## bare Ru(0001) slab, reaction Ru(tmm)(CO)3 → Ru(tmm)(CO)2* + CO* (Ru(tmm)(CO)3 = tricarbonyl(trimethylenemethane)ruthenium) at a full inhibitor layer of acetic acid (bound by AcOH → C2H3O2* + ½ H2; 7.6 per nm²), lateral cell area 1.57 nm², under 10 Pa of gas
transition-state theory on optB88-vdW//r2SCAN+rVV10 results
remark: not checked against measurements; a surface atom is drawn up, over an unknown barrier; from a constrained structure, not a true saddle; its electronic state is in doubt; other bonds change too; the final products' energy is unknown; with estimated vibrations
log10 of the net rate per site in s⁻¹, ignoring competing reactions (150 °C): -65.4
log10 of the net rate per site in s⁻¹, ignoring competing reactions (250 °C): -53.2
log10 of the net rate per site in s⁻¹, ignoring competing reactions (350 °C): -44.8

## C6H6 adsorbed on C54-TiSi2(111) with Si termination
r2SCAN+rVV10//rev-vdW-DF2 results
remark: the same calculation in rev-vdW-DF2 missed its lab check
adsorption energy (negative if bound): -0.49 eV
formation energy (against CH4(g) and H2(g)): 6.78 eV

## (101) face of alpha-cristobalite SiO2 carrying 4.9 hydroxyls per square nanometre as single silanols, C atom (in C9H24N3Zr; bonded to 3 H and N; 3.9 Å above the adsorbate-free surface's top heavy atom; one of 2 alike) of the adsorbed product of the step O-H* + Zr(NEtMe)4 → O-Zr(NEtMe)3* + HNEtMe, coverage = 0.61/nm2
HSE06 ΔSCF on r2SCAN+rVV10 geometries results
remark: not checked against measurements; the product may have lower forms
core-level C 1s binding-energy shift (relative to C bonded to 3 H and N in gaseous Zr(NEtMe)4): -0.07 eV

## wurtzite aluminum nitride (space group P6_3mc), interstitial Fe
HSE06 hybrid DFT results
remark: a lower state may be missing; this method missed its lab check
lowest stable charge: 0.00 e

## sigma-9 (114)[1-10] symmetric tilt grain boundary in bcc Mo containing Pt, substitutional at the most compressed Mo site, one solute per 0.84 nm²
r2SCAN meta-GGA results
remark: this method missed its lab check
segregation energy from a substitutional site in bulk Mo (negative if bound): -1.40 eV

## amorphous ZrF4, reaction Zr* + 4 F* + Hacac(g) → Zr vacancy + ZrF3(acac)(g) + HF(g) at a top Zr atom (originally bonded to 6 F), 1.39 nm² cell
HSE06-D3(BJ)//r2SCAN+rVV10 results
remark: r2SCAN+rVV10 missed its lab check on which materials etch; one site of one small amorphous model
overall reaction energy per atom removed: 2.50 eV

## corundum (alumina), P substituting for O, charge -1, atom: Al with 5 O at 1.81 to 2.16 Å and 1 P at 2.09 Å, 2.1 Å from the defect
r2SCAN meta-GGA results
Bader charge of Al (ground state): 2.44 e
change in the Bader charge of Al (from the perfect crystal): -0.07 e

## amorphous phase of In-Ga-Zn-O with 2:1:1 cation stoichiometry, In atom (bonded to 5 O; 3.97 Å from the defect) at an O vacancy holding two H (charge +2; as one H on metal and a hydroxyl; the missing O was bonded to 2 Ga and 1 Zn; nearest metals Ga at 1.8 Å, Ga at 1.9 Å, Zn at 2.1 Å, Ga at 2.5 Å and Ga at 3.7 Å)
r2SCAN meta-GGA results
remark: such values missed their lab check, which had only other elements; a learned potential made the glass
quadrupole coupling C_Q of ¹¹⁵In: 238 MHz
field-gradient asymmetry η: 0.43

## amorphous In-Zn-O with In:Zn = 1:5, Zn atom (bonded to 4 O; to 5 O without the defect; 3.64 Å from the defect) at an O vacancy (charge 0; the missing O was bonded to 3 In and 2 Zn; nearest metals In at 1.5 Å, Zn at 2.2 Å, Zn at 2.3 Å, In at 2.6 Å and In at 2.6 Å)
HSE06 on r2SCAN geometries results
remark: such values missed their lab check; a learned potential made the glass
quadrupole coupling C_Q of ⁶⁷Zn: 27.1 MHz

## polar orthorhombic (Pca21) ZrO2 with Sr on 3.12% of the cation sites and compensating vacancies on 1.56% of the O sites, clamped to the polar phase's (001) plane at -1% biaxial strain, in its own lowest orientation, one quasi-random Zr31SrO63 cell
HSE06 on r2SCAN+rVV10 geometries results
remark: not checked against measurements
calculated band gap (counting any defect levels): 5.1 eV

## W(110) (clean surface), Cl atom (in ClMoO2; bonded to Mo) of the adsorbed product of the step MoO2Cl2 → MoO2Cl* + Cl*, coverage = 0.88/nm2
RPBE ΔSCF on r2SCAN+rVV10 geometries results
remark: its lab check passed, but had no case like this; the product may have lower forms
core-level Cl 2p3/2 binding energy (from the Fermi level, calibrated to one measured line): 198.03 eV

## CH3Br on Al-terminated γ-TiAl(110)
detailed balance with unit sticking on rev-vdW-DF2 results
remark: this method missed its lab check on binding energies
log10 of the desorption rate constant in s⁻¹ (200 °C): 11.2
log10 of the desorption rate constant in s⁻¹ (300 °C): 11.7
log10 of the desorption rate constant in s⁻¹ (400 °C): 12.0

## gaseous C6F5, name: pentafluorophenyl radical
ωB97M-V//ωB97X-D3(BJ) results
remark: not checked against measurements; spin-contaminated
vertical ionization energy: 10.00 eV

## gas-phase reaction Zn(SiH3)2 → Zn(SiH3) + SiH3
ωB97M-V//PBE0-D3(BJ) results
bond dissociation enthalpy at 298 K: 280.3 kJ/mol
Gibbs energy of reaction at 298 K and 1 bar: 233 kJ/mol
Gibbs energy of reaction at 500 K and 1 bar: 198 kJ/mol
Gibbs energy of reaction at 700 K and 1 bar: 164 kJ/mol

## silyl-transfer reaction Al(CH3)3 + SiH2Cl2 → Al(SiHCl2)(CH3)2 + CH4 in the gas phase
r2SCAN-D4//ωB97X-D3(BJ) results
remark: not checked against measurements
activation enthalpy at 298 K (from separated reactants, singlet path): 96.0 kJ/mol

## wurtzite cadmium selenide (space group P6_3mc), Ru substituting for Cd
r2SCAN+rVV10 with HSE06 band edges results
highest stable charge: 2 e
lowest stable charge: 0.00 e

## protonolysis reaction Co(CH2CHCH2)(CO)3(g) + N2H4(g) → Co(NH2NH)(CO)3(g) + CH3CHCH2(g)
ωB97M-V//ωB97X-D3(BJ) results
remark: this method missed its lab check on activation energies
activation enthalpy at 298 K (from separated reactants, singlet path): 99.4 kJ/mol

## SiH3SiH2SiH2 adsorbed on the Co/Si termination of CoSi(100)
rev-vdW-DF2 results
remark: an adsorbate has partly split; some starts fell apart, so it may be short-lived
shortest bond from adsorbate Si to surface Co: 2.25 Å
shortest bond from adsorbate Si to surface Si: 2.42 Å
shortest bond from adsorbate H to surface Co: 1.52 Å
longest Si-H bond length within the adsorbate: 1.90 Å
longest Si-Si bond length within the adsorbate: 2.72 Å

## loss of F⁻ from SiHFI on gas-phase electron attachment to leave neutral SiHI
ωB97M-V//ωB97X-D3(BJ) results
remark: not checked against measurements
thermochemical threshold energy at 0 K: 1.59 eV

## dissociative electron ionisation of isolated BF3(OH2) (products: BF3, H2O⁺, 2 e⁻)
ωB97M-V//ωB97X-D3(BJ) results
remark: not checked against measurements
thermochemical threshold energy at 0 K: 12.80 eV

## hydrogenated amorphous silicon nitride (SiN:H) with 20% H (modelled as Si44N62H26), one N2 molecule
transition-state theory on r2SCAN+rVV10 results
remark: not checked against measurements; the glass is a bond-switching model; for the intact gas, which may also react with the glass; uncertain by an order of magnitude or more; a real film may be far more permeable
log10 of the permeability in mol/(m s Pa) (dilute gas, 25 °C, median over 5 cells): -65.2
log10 of the permeability in mol/(m s Pa) (dilute gas, 200 °C, median over 5 cells): -46.9
log10 of the permeability in mol/(m s Pa) (dilute gas, 400 °C, median over 5 cells): -37.5

## Zn atom adsorbed on the Co(0001) surface
rev-vdW-DF2 results
remark: this method missed its lab check
adsorption energy (negative if bound): -1.39 eV
formation energy (against Zn(s)): -0.29 eV

## amorphous Al2O3 on bixbyite In2O3(001), O vacancy with added 2 F (charge 0; 0.8 Å into the amorphous Al2O3 from the interface; nearest its centre are F at 0.9 Å, Al at 1.7 Å and F at 1.8 Å) in a stack
PBEsol on HSE06 geometries results
remark: atoms' shifts narrowly missed their lab check; one small model of the interface; includes a wider rearrangement of the stack
initial-state In 3d binding-energy shift caused by the defect (one atom 2.8 Å from the defect's centre): -0.01 eV
initial-state O 1s binding-energy shift caused by the defect (one atom 2.9 Å from the defect's centre): -0.09 eV
initial-state Al 2p binding-energy shift caused by the defect (one atom 3.1 Å from the defect's centre, the lower in value of 2 sorts there): -0.14 eV
initial-state Al 2p binding-energy shift caused by the defect (one atom 3.1 Å from the defect's centre, the higher in value of 2 sorts there): 0.23 eV
initial-state O 1s binding-energy shift caused by the defect (one atom 3.1 Å from the defect's centre): 0.06 eV
initial-state Al 2p binding-energy shift caused by the defect (one atom 3.2 Å from the defect's centre): 0.05 eV

## a Si dangling bond (backed by three C) near the interface of SiO2 on 4H-SiC(1-100), 0.3 Å into the 4H-SiC from interface 2, total charge 0, reaction: Si• + H2 → Si-H + H
HISS results
remark: one path at one site in one model; the same calculation in HSE06 missed its lab check
forward barrier: 0.70 eV

## InGaZnO4 quenched into the amorphous state at 270 K ps⁻¹, O atom (bonded to 3 In and 1 Zn; 2.59 Å from the defect) at an O vacancy (charge +2; the missing O was bonded to 1 In and 2 Ga; nearest metals Ga at 1.6 Å, Ga at 2.1 Å, In at 2.3 Å, In at 3.3 Å and Zn at 3.6 Å)
r2SCAN meta-GGA results
remark: not checked against measurements; a learned potential made the glass; includes a lasting rearrangement of the glass; without the cell's charged background, about 0.2 eV higher per unit of positive charge; with the core hole its sign may differ
initial-state O 1s binding-energy shift (relative to its element's mean in the defect-free film): -0.22 eV
initial-state O 1s binding-energy shift (relative to the same atom without the defect): 0.13 eV

## gas-phase dissociative electron attachment e⁻ + Ta(NtBu)Br2 → Ta(NtBu)Br⁻ + Br
r2SCAN-D4//ωB97X-D3(BJ) results
remark: not checked against measurements; includes a large, rough spin-orbit shift
thermochemical threshold energy at 0 K: 3.17 eV

## β-gallium oxide, C substituting for O, O site surrounded by 3 Ga atoms averaging 1.87 Å away, m_tot(q = 0) = 0 μB, m_tot(q = -1) = 1 μB
DD-r2SCAN results
remark: one vibration describes it poorly; such values missed their lab check
Huang Rhys factor (charge 0, from the geometry of charge -1): 23
effective phonon energy (charge 0, along the 0/-1 configuration coordinate): 68 meV
effective phonon energy (charge -1, along the 0/-1 configuration coordinate): 37 meV

## gaseous [(LiBr)2]⁺, doublet, cation of: lithium bromide dimer
ωB97X-D3(BJ) results
harmonic wavenumber (mode 1 of 6 in ascending order): 69 cm-1
harmonic wavenumber (mode 2 of 6 in ascending order): 169 cm-1
harmonic wavenumber (mode 3 of 6 in ascending order): 252 cm-1
harmonic wavenumber (mode 4 of 6 in ascending order): 268 cm-1
harmonic wavenumber (mode 5 of 6 in ascending order): 379 cm-1
harmonic wavenumber (mode 6 of 6 in ascending order): 395 cm-1

## a-Si3N4 with 4.3 F/nm² and 4.3 NH/nm², reaction RuO4 → RuO4* (in which the surface's N-Si bond parts), lateral cell area 1.16 nm², under 10 Pa of gas
transition-state theory on optB88-vdW//r2SCAN+rVV10 results
remark: r2SCAN+rVV10 missed its lab check on sticking probabilities; its edge-sharing tetrahedra may be unusually reactive; one patch of a glass that a learned potential made; the slab has a lower form; with estimated vibrations
log10 of the rate constant of the reaction from the adsorbed state in s⁻¹ (250 °C): 0.5

## Si0.5Ge0.5(100)-2×1 with 1 ML of H (one on every dimer atom), Cl atom (in Cl3Hf; bonded to Hf; one of 3 alike) of the adsorbed product of the step Si-H* + HfCl4 → Si-HfCl3* + HCl, coverage = 0.82/nm2
r2SCAN ΔSCF on r2SCAN+rVV10 geometries results
remark: not checked against measurements; one random arrangement of the alloy; the product may have lower forms
core-level Cl 2p3/2 binding-energy shift (relative to Cl bonded to Hf in gaseous HfCl4): -1.81 eV
initial-state part of the Cl 2p3/2 shift (relative to Cl bonded to Hf in gaseous HfCl4): -0.19 eV
final-state (screening) part of the Cl 2p3/2 shift (relative to Cl bonded to Hf in gaseous HfCl4): -1.62 eV

## the reaction CH3NH2* → CH2NH2* + H* on Cu(111)
rev-vdW-DF2 results
remark: this method missed its lab check
activation barrier from the adsorbed reactant: 1.49 eV
energy of the transition state relative to the gas-phase reactant: 0.66 eV

## Si(111) surface covered with adsorbed bromine, reaction H(g) + Br* → HBr(g) (abstraction by a radical) at a surface Si atom, 1.15 nm² supercell
HSE06-D3(BJ)//r2SCAN+rVV10 with a CCSD(T) cluster correction results
remark: not checked against measurements
reaction energy (from the separated reactants to the separated products): -0.37 eV
reaction energy (from the separated reactants to the adsorbed products, before desorption): -0.66 eV
desorption energy of the gaseous product: 0.29 eV